Computed values

With hybrid DFT (HSE06), we obtain for Ga on Si's site next to interstitial Na in alpha-quartz SiO2 (space group P3221) (charge +1, spin 1/2, about C1 symmetry, nucleus: O with 1 Si at 1.60 Å and 1 Ga at 1.78 Å, 2.73 Å from the atom with the most spin) (remark: HSE06, which gave the structure, may spread the hole too far) a p-projected spin magnetization within the atom's PAW sphere of 0.074 electrons.
With hybrid DFT (HSE06), we obtain for a pair made of Ge-site P and Ge-site Hf in α-quartz GeO2 (space group P3_121, no. 152) (charge 0, spin 1/2, about C1 symmetry, nucleus: O with 2 Ge at 1.73 to 1.77 Å, 1.77 Å from the atom with the most spin) (remark: this charge is never the stable one) a p-projected spin magnetization within the atom's PAW sphere of 0.057 electrons.
With hybrid DFT (HSE06), we obtain for a pair made of the O self-interstitial and In-site Zr in bixbyite In2O3 (space group Ia-3, no. 206) (charge 0, spin 1/2, on the In site with 6 O at a mean 2.19 Å, about C1 symmetry, nucleus: O with 1 Zr at 2.08 Å, 1 O at 2.09 Å and 2 In at 2.09 to 2.19 Å, 2.09 Å from the atom with the most spin) (remark: this charge is never the stable one) a p-projected spin magnetization within the atom's PAW sphere of 0.343 electrons.
With hybrid DFT (HSE06), we obtain for a pair made of Hf-site Sc and O-site N in ordered Hf0.5Zr0.5O2 (space group Pc, no. 7) (polar orthorhombic phase, Hf and Zr in alternate (001) planes, charge +1, spin 1/2, on the O site with 2 Hf and 1 Zr at a mean 2.11 Å, about C1 symmetry, nucleus: O with 2 Hf at 2.12 to 2.29 Å and 2 Zr at 2.16 to 2.19 Å, 2.52 Å from the atom with the most spin) a p-projected spin magnetization within the atom's PAW sphere of 0.012 electrons.